Calculated properties

Task: estimate the HSE06 result for the Ca₂Cu₂Ga (100) surface in No. 71 (8.5 Å slab).
Answer: calculated electronic band gap 0.00 eV

Task: estimate the HSE06 result for the YLuS₃ (110) surface in No. 63 (10.7 Å slab).
Answer: calculated electronic band gap 1.74 eV

Q: What does r²SCAN+SOC give for the ScSeS (100) surface in No. 2 (11.2 Å slab) (remark: doubtful: the k-mesh, or the interpolation on it, may be too coarse)?
A: The calculated electronic band gap is 0.85 eV.

Q: What does PBEsol give for Nb₂MnPd in No. 123?
A: The calculated electronic band gap is 0.00 eV.

Q: What does r2SCAN give for YRuSb₂ in No. 129?
A: The calculated electronic band gap is 0.00 eV.

Task: estimate the HISS result for the Pd₂Al (001) surface in No. 139 (14.8 Å slab).
Answer: calculated electronic band gap 0.00 eV

Q: What does HSE06 give for ZnSe in P42/mnm?
A: The calculated electronic band gap is 2.49 eV.
Experimentally, ZnSe (F-43m) has a band gap of 2.7 eV (p-type).

Q: What does r2SCAN give for the Pb₅SnS₆ (110) surface in No. 10 (3.6 Å slab)?
A: The calculated electronic band gap is 0.59 eV.

Q: What does PBEsol give for the (110) surface of La2PtN2 in I4/mmm (10.5 Å film)?
A: The calculated electronic band gap is 0.00 eV.

Task: estimate the HSEsol result for the (010) surface of BaAs3 in P21/c (15.7 Å film).
Answer: calculated electronic band gap 0.00 eV

Q: What does LDA give for the Ni₃Au₂In₂ (0001) surface in No. 166 (6.7 Å slab)?
A: The calculated electronic band gap is 0.00 eV.

Task: estimate the MS-PBEl result for orthorhombic bismuth orthovanadate.
Answer: calculated electronic band gap 2.82 eV